A C atom (in CH3; bonded to 3 H, and to C of the surface) of reacted GaMe3 (split into C2H6Ga (on O) and C2H6 (with CH3 from the slab, with no bond to the surface)) on SiO₂(101) (α-cristobalite, 4.9 OCH₃ nm⁻²) (coverage 0.61 per nm²) was studied in r2SCAN ΔSCF on r2SCAN+rVV10 geometries (remark: its lab check passed, but had no case like this; other products may be lower), where its C 1s binding energy (referenced to the vacuum level of the adsorbate-free surface, calibrated to one measured line) equals 289.37 eV.
A C atom (in C12H10Co2O6; bonded to 3 C and Co) of reacted dicobalt hexacarbonyl tert-butylacetylene (rearranged) on clean monoclinic HfO₂(1̄11) surface (coverage 0.76 per nm²) was studied in HSE06 ΔSCF on r2SCAN+rVV10 geometries (remark: its lab check passed, but had no case like this; other products may be lower; less sure, as electrons probably drifted into a level that the hole pulls down), where its C 1s binding energy (referenced to the vacuum level of the adsorbate-free surface, calibrated to one measured line) equals 290.45 eV.